First-principles data

formula & space group & system & method & result \\
\hline
Y$_4$S$_3$O$_4$ & Amm2 & - & DFT-r2SCAN & wavenumber of the lowest-lying optical phonon at the Brillouin zone centre (negative if imaginary) 91.48 cm-1; mean high-frequency relative permittivity 5.503; n$_{avg}$ (long-wavelength limit, mean over directions) 2.346 \\
TiPd$_4$ & I4/m & - & MACE-MPA-0 (machine-learned potential) & wavenumber of the lowest-lying optical phonon at the Brillouin zone centre (negative if imaginary) 106.5 cm-1 \\
ZrNi$_6$Al & P4/mmm & +1.5% biaxial strain in the (110) plane & DFT-PBEsol & wavenumber of the lowest-lying optical phonon at the Brillouin zone centre (negative if imaginary) 136.4 cm-1 \\
AlB$_5$P$_5$As & Pm & +2% uniaxial strain along [010] & DFT-r2SCAN & wavenumber of the lowest-lying optical phonon at the Brillouin zone centre (negative if imaginary) 76.56 cm-1 \\